{"formula": "Mg2NF", "sg": "#166", "xc": "rev-vdW-DF2", "remark": "doubtful: it includes the strain energy of another functional's geometry", "enthalpy of formation [eV/atom]": -1.8}
{"formula": "In4NSbAs2", "sg": "Pmm2", "xc": "r2SCAN+D3(BJ)-ATM+SOC", "enthalpy of formation [eV/atom]": -0.1}
{"formula": "LaTe2 (lanthanum ditelluride)", "sg": "#12", "case": "+1.5% uniaxial strain along [100]", "xc": "HSE06", "computed lowest direct band-gap energy E_dir [eV]": 1.535}
{"formula": "La2SeO5", "sg": "Aem2", "case": "at 2 GPa", "xc": "r2SCAN", "lattice parameter along the a axis [angstrom]": 11.11, "length of lattice vector b [angstrom]": 16.51, "lattice parameter c [angstrom]": 5.680, "crystal density [g/cc]": 5.571, "mean NN distance [angstrom]": 1.978, "minimum distance from O to its nearest neighbors [angstrom]": 1.687}
{"formula": "NbMoS2Se2", "sg": "#38", "xc": "GFN1-xTB (tight binding)", "remark": "doubtful: it relaxed to a cell whose proportions differ from the given one's by over 8%", "average DOS within approximately ±0.4 eV of the Fermi level [states/eV per atom]": 0.637}
{"formula": "NbTi", "sg": "#227", "xc": "HSE06", "volume [Å³ per atom]": 18}
{"formula": "inverse spinel dicadmium stannate", "sg": "#74", "xc": "HISS", "computed Eg [eV]": 2.8}
{"formula": "CoRuTa", "sg": "#194", "case": "-1.5% uniaxial strain along [0001]", "xc": "HSE06", "lowest ω_opt(Γ) (< 0 if imaginary) [cm^-1]": 95.16}